Formula, Symmetry, Functional, Result
Cd2AsBr, I-42d, r2SCAN meta-GGA, ΔH_f -0.49 eV per atom
FeIr, #187, r2SCAN meta-GGA, elastic shear modulus 124 GPa; E-modulus 320 GPa
(01-15)-oriented Sb3Te2 surface, #166, r2SCAN meta-GGA, E_surf 0.23 J/m^2
ThPdIn, #189, r2SCAN meta-GGA, mean atomic volume 23.3 A^3/atom